DFT (PBEsol) run on CuB₂SiO₆ (R3̄) finished: volume = 8 Å³/atom
HSE06 hybrid DFT run on VCrPt6 (P4/mmm), +1.5% biaxial strain in the (001) plane finished: volume = 15 Å³/atom
DFT (PBEsol) run on Ti3PtB4 (Pmmm) finished: volume = 10 Å³/atom
MS-PBEl run on Cs2TiWN4 (I-4) (remark: doubtful) finished: volume = 21 Å³/atom
rVV10 run on Ge2HCl5 (P21/c) finished: volume = 26 Å³/atom
DFT (PBEsol) run on Ca2Ag2GaSn3 (Cm), at 0.5 GPa finished: volume = 23 Å³/atom
HSE06 hybrid DFT run on Al₃B₂P₅ (I4̄m2) finished: volume = 17 Å³/atom
MACE-MPA-0+D3(BJ) (machine-learned potential) run on Ga₂Al₂BAs₅ (P1), P1 configuration, 63% heteroatomic pairs finished: volume = 21 Å³/atom